| crystal | symmetry | case | method | result |
|---|---|---|---|---|
| Mo3 Ta1 Ti2 | #65 | +2% uniaxial strain along [100], other dimensions held | HSE06 hybrid DFT | calculated bandgap energy 0.00 eV |
| Ba2 Ca1 O4 Zn1 | #65 | - | r²SCAN+D4 | reciprocal of the direction-averaged inverse hole effective mass 1.185 m_0 |
| Ga1 La2 Rh1 | #38 | - | GGA-PBEsol | bulk modulus 69 GPa |
| Cu1 Hf2 V3 | #166 | on the lattice of Hf2V3Pt | HSE06 hybrid DFT | density of states N(E) averaged over approximately EF ± 0.2 eV 0.845 states/eV per atom |